Si(100)-(2×1), with one H on each dimer atom, then modified (added HCl: 0.8 per nm²), recoil ejection of H from the surface, kick along the outward normal to the H atom, which has 1 H-Si bond to the surface and lies 0.49 Å below the highest atom, 1.18 nm² cell at 0 K by r2SCAN (remark: this method missed its lab check on differences between elements' cohesive energies) → single-point removal energy of neutral H with no geometry optimization 3.50 eV